Computed values

The (100) face of LaRuCoB2 (lanthanum ruthenium cobalt boride) (I-4m2) (film thickness 5.6 Å) was studied in BEEF-vdW, where its work function Φ equals 4.2 eV. The (101) surface of Nb4MoGe3 (I4/mcm) (6.8 Å film) was studied in DFT-PBEsol, where its work function Φ equals 4.1 eV. A neutral Al-on-P antisite defect (site 5 of 7) in InGaAl5P7 (indium gallium aluminum phosphide) (R3m) (pure-element reservoirs, 42-atom supercell) was studied in BEEF-vdW (remark: doubtful: it includes the strain energy of another functional's geometry), where its defect formation energy equals 4.2 eV. The (100) surface of Zr3W3N4 (C2) (3.9 Å film) was studied in hybrid DFT (HSE06), where its DOS within ~0.2 eV of EF equals 0.419 states/eV per atom. Within DFT (r2SCAN), a Cr atom occupying a W lattice site in intermetallic W3Ag (Pm-3m) (1/24 substitution) is found to have an a of 3.980 Å, an average distance from the dopant site to its 12 nearest neighbors of 2.785 Å and a volumetric strain based on volume per atom of -0.721 %. A neutral Zn-on-Mg antisite defect (next to 2 Zn) in intermetallic SrMg4Zn (Pmma) (24 atoms/cell) was studied in DFT (r2SCAN), where its average outward relaxation of the first-neighbor shell around the defect equals -0.141 Å and its displacement d_max of the most displaced host atom equals 0.142 Å. Within DFT-PBEsol, the (001) surface of FeRh2Al8 (Immm) (5.3 Å film) (remark: not the ground state; doubtful) is found to have a degree of spin polarisation around EF of 14.64 %. Within DFT-PBEsol, a calcium nitride hydride(11-20) slab (R-3m) (film thickness 7.1 Å) is found to have an ionization potential (IP) of 2.9 eV. Within DFT (r2SCAN), a Mn atom occupying a W lattice site in intermetallic NbWIr6 (P-6m2) (1/6 substitution) is found to have a DOS within ~0.4 eV of EF of 0.444 states/eV per atom, a degree of spin polarisation around EF of 10.84 %, a net spin magnetic moment per cell of 4.252 μB and a maximum spin magnetic moment on a single atom of 3.955 μB. The (010) surface of Hf2Ti3Ge4 (P21/c) (6.8 Å film) was studied in hybrid DFT (HSE06), where its DOS within ~0.2 eV of EF equals 0.570 states/eV per atom. MgSe3SiTeTl2 (Cm) was studied in DFT-PBEsol, where its longitudinal wave speed cL in a polycrystal equals 2.654 km s⁻¹, its isotropic aggregate VS equals 1.442 km s⁻¹ and its Debye temperature (elastic) equals 159.8 K. Within hybrid DFT (HSE06), a neutral Co vacancy in intermetallic Ta2CoAl3 (R-3m) (24 atoms/cell) is found to have a DOS within ~0.4 eV of EF of 0.531 states/eV per atom.